{"formula": "ordered ZrS0.5Se1.5", "case": "Cl-for-Se substitution (site 3 of 3) in a sheet, 1 out of 18", "xc": "r²SCAN", "remark": "doubtful", "work function [eV]": 5.01}
{"formula": "(010)-oriented Ga1 Ni2 S3 surface", "sg": "Cc", "case": "film thickness 16.2 Å", "xc": "HISS", "calculated VBM–CBM gap [eV]": 0.00}
{"formula": "ordered In0.8Ga0.2N", "sg": "I4/m", "xc": "r²SCAN", "unit-cell edge length a [Å]": 7.237, "unit-cell parameter c [Å]": 4.607, "density [g/cm^3]": 8.246, "mean nearest-neighbour distance [Å]": 2.220, "N–neighbour distance averaged over the 6 closest atoms [Å]": 2.295}
{"formula": "Cr3 Ge2 Mo3", "sg": "R32", "xc": "r²SCAN", "remark": "doubtful", "ΔE_mix vs. Pm-3n Cr3Ge and Pm-3n Mo3Ge [meV atom⁻¹]": 44.72}
{"formula": "Mo4 Nb5", "sg": "P-3m1", "xc": "HSE12", "calculated VBM–CBM gap [eV]": 0.00}
{"formula": "ordered Cd0.5Hg0.375Zn0.125S", "sg": "Pm", "case": "neutral vacant Hg site (site 1 of 3), cell size N_atoms = 32", "xc": "r2SCAN+SOC", "calculated maximum bandgap in the neighbourhood of the Fermi energy [eV]": 1.120, "calculated ε(lowest unoccupied) − ε(highest occupied) [eV]": 0.000}
{"formula": "Al1 Ga5 N6", "sg": "Pm", "case": "neutral O at an interstitial site, 24-atom supercell, elemental reference states", "xc": "MACE-MPA-0 (machine-learned potential)", "energy of formation [eV]": 1.10}
{"formula": "Pd1 Pt1 Sb2", "sg": "P-3m1", "case": "neutral H at an interstitial site, cell size N_atoms = 36", "xc": "rMS-RPBEl", "mean density of states in a window of roughly ±0.4 eV centred on E_F [states/eV per atom]": 0.475}
{"formula": "(001)-oriented Sc1 Ti3 surface", "sg": "Cmcm", "case": "film thickness 9.3 Å", "xc": "r²SCAN", "surface energy σ [J m-2]": 1.80}
{"formula": "(11-20)-oriented Pt1 Y3 Zn2 surface", "sg": "P-3m1", "case": "film thickness 9.8 Å", "xc": "PET-OMAD-S (machine-learned potential)", "surface energy σ [J m-2]": 0.97}
{"formula": "Cl4 Cs2 Yb1", "sg": "I4/mmm", "xc": "HSE", "remark": "doubtful", "calculated smallest direct gap [eV]": 2.772}
{"formula": "(010)-oriented C1 Ge3 Si1 surface", "sg": "Cm", "case": "film thickness 7.3 Å", "xc": "MACE-MPA-0 (machine-learned potential)", "surface energy σ [J m-2]": 0.83}
{"formula": "(100)-oriented Ge2 Nb2 Ta1 surface", "sg": "P4/mbm", "case": "film thickness 6.8 Å", "xc": "GGA-PBEsol", "calculated VBM–CBM gap [eV]": 0.00}
{"formula": "MgPbBr4", "sg": "P2/m", "case": "Sb substituting for Pb, 1 in 4", "xc": "r2SCAN+rVV10", "total spin moment per cell [μ_B]": 1, "maximum atom-resolved spin moment [μ_B]": 0.389}
{"formula": "ordered BaN3Br0.5Cl0.5", "sg": "Pm", "xc": "MACE-MPA-0 (machine-learned potential)", "bulk elastic modulus [GPa]": 43}
{"formula": "(110)-oriented Al4 Ni1 surface", "sg": "I4/mmm", "case": "film thickness 3.9 Å", "xc": "HSE", "calculated VBM–CBM gap [eV]": 0.00}
{"formula": "Au7 Ca1", "sg": "Fm-3m", "case": "neutral vacant Au site (next to 12 Au), cell size N_atoms = 32", "xc": "r²SCAN", "mean outward displacement of first-shell atoms from the defect site [Å]": -0.066, "maximum atomic displacement in the host lattice [Å]": 0.066}
{"formula": "Mg2NiGa8", "sg": "Cmmm", "case": "Cd substituting for Ga (site 2 of 3), 1 in 24", "xc": "r2SCAN+SOC", "remark": "doubtful: it includes the strain energy of another functional's geometry", "energy of substitution [eV]": 0.13}
{"formula": "NbW2Ge2Si4", "sg": "I4mm", "xc": "BLYP", "mean density of states in a window of roughly ±0.2 eV centred on E_F [states/eV per atom]": 0.234}
{"formula": "Au3 Ba2 Ge1", "sg": "Pmm2", "xc": "GGA-PBEsol", "mean density of states in a window of roughly ±0.4 eV centred on E_F [states/eV per atom]": 0.533, "VRH shear modulus G [GPa]": 18.47, "VRH Young's modulus [GPa]": 49.50, "ν_H": 0.340}
{"formula": "AgCu2Al", "sg": "P4mm", "case": "(110) surface, 6.5 Å film", "xc": "GGA-PBEsol", "calculated VBM–CBM gap [eV]": 0.00}
{"formula": "SrN", "sg": "C2/m", "case": "(001) surface, 19.9 Å film", "xc": "HSE", "work function [eV]": 1.58}
{"formula": "B2 PdAl", "sg": "Pm-3m", "case": "Sb-for-Pd substitution, 1 out of 16", "xc": "MS-PBEl", "remark": "doubtful: it includes the strain energy of another functional's geometry", "energy of substitution [eV]": 3.47}
{"formula": "F1 O4 Rb3", "sg": "I4/mmm", "xc": "SevenNet-l3i5 (machine-learned potential)", "second-order elastic constant C44 [GPa]": 7.98, "ν_H": 0.266, "v_L (polycrystal) [km s⁻¹]": 3.231, "isotropic aggregate V_S [km s⁻¹]": 1.824, "Debye temperature from elastic constants [K]": 216.3}